Computed values

Task: estimate the DFT (PBEsol) result for HgBe3S2Te2 in P3m1.
Answer: calculated minimum direct band gap 0.604 eV

Task: estimate the PBEsol0 result for AuCNS in P63mc.
Answer: calculated minimum direct band gap 2.554 eV

Q: What does DFT (r2SCAN) give for a free-standing 2D crystal of Hf2ZrS2Se4?
A: The calculated minimum direct band gap is 1.050 eV.

Task: estimate the DFT (LDA) result for LaAlGa2O6 in R3 (constrained to the InAlGa2O6 lattice).
Answer: calculated minimum direct band gap 3.633 eV

Task: estimate the hybrid DFT (HSE06) result for ZnSiN2 in R3m.
Answer: calculated minimum direct band gap 1.960 eV

Q: What does HSE06@PBE give for ordered GeS0.125Se0.875 in Pm (-2.4% equibiaxial strain in (001))?
A: The calculated minimum direct band gap is 1.059 eV.

Q: What does HSE06@PBE give for marcasite ruthenium diphosphide (-1.5% equibiaxial strain in (100))?
A: The calculated minimum direct band gap is 1.740 eV.

Q: What does DFT (PBE) give for Cs4HfGeCl12 in R-3m?
A: The calculated minimum direct band gap is 2.604 eV.

Experimentally, ZnSe0.5Te0.5 (alloy, F-43m) has a band gap of 2.3 eV.
Task: estimate the DFT (PBEsol) result for Zn2SeTe in R3m.
Answer: calculated minimum direct band gap 0.387 eV

Q: What does GW (G0W0 from PBE) give for ordered Hf0.5Zr0.5O2 in P-4m2?
A: The calculated minimum direct band gap is 5.912 eV.

In experiments on CuAlS2 (I-42d), the band gap is 3.49 eV (chalcopyrite, 300 K, direct, electroreflectance).
Task: estimate the GLLB-SC result for chalcopyrite copper aluminum sulfide.
Answer: calculated minimum direct band gap 3.864 eV

Task: estimate the HSE06@PBE result for lutetium tantalate (LuTaO4) in P-4m2 (at a pressure of 6 GPa).
Answer: calculated minimum direct band gap 5.193 eV

Q: What does HSE06@PBE give for SnSSe in Cm (under uniaxial strain of +2% in the [010] direction, other dimensions fixed)?
A: The calculated minimum direct band gap is 1.398 eV.

Task: estimate the mBJ result for ordered PbS0.2Se0.8 in Immm (uniaxial strain ε = +3.6% along [001]).
Answer: calculated minimum direct band gap 0.971 eV

In experiments on CdS (P63mc), the band gap is 2.4 eV (bulk).
Q: What does PW91 give for hexagonal cadmium(II) sulfide?
A: The calculated minimum direct band gap is 1.165 eV.

Q: What does HSE06+D3(BJ) give for ordered Hg0.5Cd0.5Se0.25S0.25Te0.5 in Pmm2?
A: The calculated minimum direct band gap is 0.654 eV.

Q: What does revPBE give for GaAl2Bi3 in P3m1 (constrained to the GaAl2Sb3 lattice) (remark: doubtful: the gap is so narrow that the bands may be crossed or inverted)?
A: The calculated minimum direct band gap is 0.023 eV.

When CsH (Fm-3m) is measured, the band gap is 4.4 eV (at zero pressure).
Q: What does PBE+D3(BJ) give for rock-salt cesium hydride?
A: The calculated minimum direct band gap is 2.291 eV.

Task: estimate the DFT (PBEsol) result for tetragonal caesium lead iodide (-3% equibiaxial strain in (001)).
Answer: calculated minimum direct band gap 1.073 eV

Task: estimate the PBE0@PBE result for Ga2InP2As in P3m1 (at a pressure of 6 GPa).
Answer: calculated minimum direct band gap 2.094 eV

Task: estimate the SCAN result for Pb7S4Se3 in R-3m (R-3m-type order, 43% pairs of dissimilar atoms).
Answer: calculated minimum direct band gap 0.501 eV

Task: estimate the HSE06@PBE result for Sn4AsF4Cl in Cm.
Answer: calculated minimum direct band gap 1.037 eV

Task: estimate the DFT (r2SCAN) result for YAl5N6 in P-3m1 (at a pressure of 12 GPa).
Answer: calculated minimum direct band gap 1.468 eV

Task: estimate the LAK result for In2SeS in P-3m1 (-3% biaxial strain in the (0001) plane).
Answer: calculated minimum direct band gap 1.868 eV